Calculated properties

compound  symmetry  system  method  remark  surface formation energy [J/m^2]
Mg2STe  P3m1  (11-20) surface, 10.7 Å film  DFT (r2SCAN)  doubtful: it includes the strain energy of another functional's geometry  0.35
MnP-type CrP  -  (100)-oriented surface, d_slab = 7.9 Å  PET-OMat-S (machine-learned potential)  -  2.49
ordered MnP0.5As0.5  Pmc21  (010)-oriented surface, d_slab = 5.9 Å  DFT (PBEsol)  -  2.25
InBNAs  R3m  (11-20)-oriented surface, d_slab = 6.9 Å  DFT (PBEsol)  -  0.89